Task: estimate the PBEsol, with HSE06's band energies result for ε-GaSe.
Answer: p-type weighted mobility μ_p(m_d*/m_0)^(3/2) 55 cm²/Vs and mobility of holes parallel to the basal plane 57 cm²/Vs

Task: estimate the PBEsol, with HSE06's band energies result for 2H-MoSe₂.
Answer: p-type weighted mobility μ_p(m_d*/m_0)^(3/2) 130 cm²/Vs and mobility of holes parallel to the basal plane 180 cm²/Vs